Calculated properties

Compound & Space group & Case & Functional & Remark & Result \\
\hline
chalcopyrite ZnSnN2 & I-42d & at 600 K & r2SCAN meta-GGA & - & lattice heat conductivity 22 W/m-K; isotopically pure lattice thermal conductivity 23 W/m-K; lattice thermal conductivity κ_L for 100 nm grains 12 W/m-K; phonon thermal diffusivity D_ph 7.7 mm²/s; C_V/V 2.84 MJ/(m³ K); C_v-weighted anharmonic phonon linewidth as % of frequency 1.0 \\
PScSe₄ & C2/m & 300 K & r2SCAN+rVV10 & - & κ_ph ∥ a 3.1 W/m-K; lattice thermal conductivity along [010] 1.7 W/m-K; κ_L,c 0.71 W/m-K \\
Ca4Sb2Te & I-42d & at 600 K & r2SCAN+rVV10 & - & κ_ph ∥ a 0.93 W/m-K; lattice thermal conductivity along [010] 0.93 W/m-K; κ_L,c 1.0 W/m-K \\
barium magnesium oxide (BaMgO₂) & Cmcm & 300 K & r2SCAN meta-GGA & - & κ_ph ∥ a 8.2 W/m-K; lattice thermal conductivity along [010] 5.1 W/m-K; κ_L,c 7.0 W/m-K \\
scandium indium iridium oxide (Sc₂InIrO₈) & Cmmm & 300 K & r2SCAN meta-GGA & - & lattice heat conductivity 10 W/m-K; isotopically pure lattice thermal conductivity 10 W/m-K; lattice thermal conductivity κ_L for 100 nm grains 6.2 W/m-K; phonon thermal diffusivity D_ph 3.8 mm²/s; C_V/V 2.64 MJ/(m³ K); C_v-weighted anharmonic phonon linewidth as % of frequency 2.1 \\
calcium tungsten oxide (CaW₂O₆) & C2/m & 600 K & r2SCAN+U & - & κ_ph ∥ a 3.6 W/m-K; lattice thermal conductivity along [010] 3.8 W/m-K; κ_L,c 1.9 W/m-K \\
urusovite AlAsCuO₅ & - & 600 K & r2SCAN meta-GGA & - & κ_ph ∥ a 3.1 W/m-K; lattice thermal conductivity along [010] 4.0 W/m-K; κ_L,c 2.8 W/m-K \\
nickel titanium fluoride (NiTiF₆) & R3̄ & 600 K & r2SCAN+U & - & lattice heat conductivity 3.2 W/m-K; isotopically pure lattice thermal conductivity 3.2 W/m-K; lattice thermal conductivity κ_L for 100 nm grains 2.9 W/m-K; phonon thermal diffusivity D_ph 1.0 mm²/s; C_V/V 3.10 MJ/(m³ K); C_v-weighted anharmonic phonon linewidth as % of frequency 5.9 \\
pyrochlore indium disilicate & - & 600 K & r2SCAN meta-GGA & - & lattice heat conductivity 2.6 W/m-K; isotopically pure lattice thermal conductivity 2.7 W/m-K; lattice thermal conductivity κ_L for 100 nm grains 2.5 W/m-K; phonon thermal diffusivity D_ph 0.68 mm²/s; C_V/V 3.87 MJ/(m³ K); C_v-weighted anharmonic phonon linewidth as % of frequency 7.8 \\
MnAlO3 & P-1 & at 600 K & r2SCAN+U & - & κ_ph ∥ a 8.7 W/m-K; lattice thermal conductivity along [010] 8.2 W/m-K; κ_L,c 9.3 W/m-K \\
GeMnO & Imm2 & 300 K & r2SCAN meta-GGA & metallic, and in good metals electrons carry most of the heat; the lattice part leaves out scattering by electrons, so may be too high & lattice heat conductivity 2.6 W/m-K; isotopically pure lattice thermal conductivity 2.6 W/m-K; lattice thermal conductivity κ_L for 100 nm grains 2.2 W/m-K; phonon thermal diffusivity D_ph 0.98 mm²/s; C_V/V 2.62 MJ/(m³ K); C_v-weighted anharmonic phonon linewidth as % of frequency 5.8 \\
γ-sodium aluminate & - & 300 K & r2SCAN meta-GGA & - & lattice heat conductivity 5.0 W/m-K; isotopically pure lattice thermal conductivity 5.0 W/m-K; lattice thermal conductivity κ_L for 100 nm grains 3.4 W/m-K; phonon thermal diffusivity D_ph 2.1 mm²/s; C_V/V 2.40 MJ/(m³ K); C_v-weighted anharmonic phonon linewidth as % of frequency 3.2 \\